Calculated properties

orthorhombic Ba2Br2Cu3O4 (Fmmm), Ga_Cu defect (site 1 of 2), substituted fraction x = 1/9; SOGGA (remark: doubtful: it includes the strain energy of another functional's geometry); substitution energy: -2.50 eV
monoclinic ZrNbTi6Si8 (zirconium niobium titanium silicide) (P2/m); r²SCAN; electronic density of states near the Fermi level (within about 0.4 eV): 0.553 states/eV per atom
tetragonal Ba4BiP (barium bismuth phosphide) (P4/mmm), neutral Va_Bi defect, relative to the pure elements, supercell of 24 atoms; r²SCAN; energy of formation: 3.69 eV
cubic Mg2Sc6N (magnesium scandium nitride) (Fm-3m), (111) surface plane, 20.9 Å thick; GGA-PBEsol; surface energy: 1.26 J/m²